Computed values

Q: What does PBEsol give for TiSiC₂ (R3m)?
A: The hole eff. mass (directional harmonic avg.) is 1.374 m_e, the Voigt–Reuss–Hill shear modulus is 63.96 GPa, the Young's modulus (Voigt–Reuss–Hill average) is 172.5 GPa, the C11 is 349.4 GPa and the C12 is 113.5 GPa.

Task: estimate the LDA result for ordered In₀.₇₅Ga₀.₂₅N (P4̄m2).
Answer: mean atomic volume 14.0 A^3/atom

Q: What does PBEsol give for ZrCu₂In (Fm3̄m)?
A: The electronic density of states near the Fermi level (within about 0.2 eV) is 0.333 states/eV per atom, the average v_F is 6.869 10⁵ m/s, the Voigt–Reuss–Hill shear modulus is 55.76 GPa, the Young's modulus (Voigt–Reuss–Hill average) is 146.8 GPa, the C11 is 177.5 GPa and the C12 is 110.9 GPa.

Task: estimate the PET-OMat-S (machine-learned potential) result for TiMoVC₂ (R3m).
Answer: C44 88.97 GPa, isotropic Poisson ratio (VRH) 0.280, longitudinal wave velocity of the polycrystalline aggregate 7.660 km/s, shear sound speed (polycrystalline) 4.233 km/s and Θ_D (elastic) 627.2 K